Calculated properties

Q: What does r2SCAN give for the (131) surface of Hf3GeN (space group Cmcm)?
A: The surface energy σ is 1.96 J m-2.

Q: What does r2SCAN+D4 give for a (101̄3)-oriented surface of HfSeS (space group P3m1)?
A: The surface energy σ is 0.47 J m-2.

Q: What does r2SCAN give for a (0001)-oriented surface of Fe₅AlS₈ (space group R3̄m)?
A: The surface energy σ is 0.44 J m-2.

Q: What does r2SCAN give for a (100)-oriented surface of Be₂PH (space group I4̄2d) (remark: perhaps lowered by a distortion)?
A: The surface energy σ is 0.17 J m-2.

Task: estimate the r2SCAN result for the (101) surface of ZrCr2 (space group I41/amd).
Answer: surface energy σ 2.03 J m-2

Q: What does r2SCAN give for a (012)-oriented surface of PbLaBi₃Nb₂O₁₁Te (space group C2/m)?
A: The surface energy σ is 0.72 J m-2.

Q: What does r2SCAN give for the (11-2) surface of BaYAlTiO6 (space group Cm)?
A: The surface energy σ is 1.26 J m-2.

Task: estimate the r2SCAN result for a (111)-oriented surface of Na₂NiF₄ (space group Pbam).
Answer: surface energy σ 0.60 J m-2